Calculated properties

r2SCAN+U predicts that orthorhombic RbPdCrF6 (#38) has a ΔEf of -2.50 eV atom⁻¹.
r2SCAN+rVV10 gives rhombohedral C3N4 (carbon nitride) (#160) a magnetization M of 0.00 μ_B/atom.
r2SCAN+U gives monoclinic LiV3O4 (#4) a ΔEf of -2.30 eV atom⁻¹.
r²SCAN gives triclinic Al2SiO5 (#2) a density ρ of 3.66 g/cm³, a signed distance to the hull of all other phases (positive above) of 104 meV per atom and an E_coh of 6.36 eV atom⁻¹. When Al2SiO5 (andalusite, Pnnm) is measured, the density is 3.2 g/cm³ (293 K).
r²SCAN gives orthorhombic RbPO3 (rubidium metaphosphate) (#63) a calculated band gap Eg of 5.27 eV.
HSE gives KPd2S3 (R-3m) a calculated band gap Eg of 1.87 eV.
r²SCAN predicts that Ba2LaRuO6 (P1) has a magnetization M of 0.00 μ_B/atom.
r2SCAN+rVV10 gives tetragonal CuSb2Xe4F20 (#82) (remark: the magnetic order is undecided) a max. atomic moment of 0.77 μ_B, a magnetization of 0.02 T and a magnetic energy difference ΔE = E_other − EFM (lowest-energy other order) of 0.0 meV per magnetic atom.